Computed values

r²SCAN gives an O atom (of a hydroxyl; neighbours Ga at 1.96 Å (which has 4 O), Zn at 2.16 Å (4 O), Ga at 2.17 Å (5 O); H at 0.984 Å; 0.98 Å from the defect) at interstitial H (charge -1; as a hydroxyl; nearest metals Zn at 2.3 Å, Ga at 2.3 Å, Ga at 2.5 Å, Ga at 2.6 Å and Zn at 2.9 Å) in InGaZnO4 with an amorphous structure (remark: such values missed their lab check; a learned potential made the glass; it may ionize in a larger cell; metals trap two of the electrons, and in HSE06 such forms are almost never as stable as charge +1; the sign means little, as η is near 1) a C_Q (e²qQ/h) of ¹⁷O of -4.19 MHz and an asymmetry η_Q of the quadrupole coupling tensor of 0.87.